* Rh₁₆Pt₇Cu (Cm), (112̄) surface plane: r²SCAN E_surf 2.4 J/m²
* HgZn₇Te₈O₃₂ (C2), (010) surface plane: r²SCAN E_surf 0.6 J/m²